Calculated properties

Sr₂Mn(BO₃)₂ in R3̄m, no. 166
functional: r²SCAN+U
hole effective mass in the ab plane: 1.8 m_0
mh* along c: 2.6 m_0

Rb₄NpPu₃O₈ in R3̄m, no. 166
functional: r²SCAN
hole effective mass in the ab plane: 11 m_0